Calculated properties

Q: What does ωB97X-D3(BJ) give for the gas-phase abstraction pathway from AlH(CH3)2 + CF3 to Al(CH3)2 + CHF3?
A: The Hirshfeld charge on the Al in the first product is 0.37 e, the C-H distance (new bond in the second product) is 1.10 Å, the C-H Mayer bond order (new bond in the second product) is 0.99 and the Hirshfeld charge on the C in the second product is 0.21 e.